When Vac_Ta[0] (site 1 of 2) in NaLiTa2O6 in #146 (40-atom supercell) is calculated with DFT (PBE), the average outward displacement of the defect's nearest neighbors is 0.223 angstrom and the largest displacement magnitude among host-lattice atoms is 0.593 angstrom. When a slab cut parallel to the (001) plane of wolfram (approximately 8 Å thick, with In on the outermost W sites) is calculated with DFT (PBEsol), the D(E) averaged from about 0.2 eV below to about 0.2 eV above EF is 0.585 states/eV per atom. When C_N (next to 3 V) in Al3V3N8 in #174 (12.5% C doping) is calculated with DFT (PBEsol), the lattice parameter along the a axis is 8.142 angstrom, the lattice parameter c is 3.071 angstrom, the mean dopant-site bond length (CN = 3) is 1.944 angstrom and the per-atom volume change ΔV/V0 is 1.521 %. We ran DFT (PBEsol) on Vac_Sc[0] (site 3 of 3) in YSc3O6 in #146 (40-atom supercell) and found that its total spin magnetic moment of the cell is 3 Bohr magnetons and its highest spin moment of any atom is 0.479 Bohr magnetons. When O_N in rock-salt zirconium(III) nitride in #225 (1 in every 27 substituted) is calculated with DFT-LDA, the D(E) averaged from about 0.4 eV below to about 0.4 eV above EF is 0.316 states/eV per atom. When the ordered Ge0.5Si0.5O2(100) surface in #65 (12.3 Å thin film) is calculated with HSE06@PBE, the electron affinity χ is 4.99 eV. When CrGaO3 in R32 is calculated with DFT (PBE), the highest spin moment of any atom is 2.571 Bohr magnetons. We ran PW91 on the ordered W0.5Mo0.5Si(10-10) surface in #164 (5.4 Å thin film) and found that its calculated Eg is 0.00 eV. We ran MEAM (force field) on Si5C in #44 and found that its cell volume per atom is 16.8 Å³ per atom. We ran DFT (PBEsol) on S_Se in ZrTiCSe in #160 (1 in every 7 substituted) and found that its lattice parameter along the a axis is 3.347 angstrom, its lattice parameter c is 18.03 angstrom, its mean dopant-site bond length (CN = 6) is 2.671 angstrom and its per-atom volume change ΔV/V0 is -0.895 %. We ran DFT (PBE) on Vac_Ge[0] in germanium triphosphide in #166 (32-atom supercell) and found that its D(E) averaged from about 0.4 eV below to about 0.4 eV above EF is 0.209 states/eV per atom. Experimentally, ScN (Fm-3m) has a Debye temperature of 721 K. When B1 scandium(III) nitride is calculated with DFT-LDA, the speed of sound (longitudinal, polycrystalline) is 10.00 km s⁻¹, the polycrystalline transverse sound velocity is 6.196 km s⁻¹ and the ΘD (elastic) is 918.0 K.